Computed values

[MACE-MPA-0 (machine-learned potential)] Hf2ZrVN4 (P3m1): volume = 11.1 Å³/atom